Simulation summary

monoclinic PtSSe (C2/m, no. 12)
functional: r2SCAN meta-GGA
computed band gap: 0.3 eV